First-principles data

With r²SCAN, we obtain for polar orthorhombic (Pca21) Hf0.5Zr0.5O2 with uncompensated vacancies on 6.25% of the O sites (stress-free, one quasi-random Hf16Zr16O60 cell) (remark: not checked against measurements) a Hill-averaged bulk modulus of 198 GPa and a shear modulus (Voigt–Reuss–Hill average) of 106 GPa.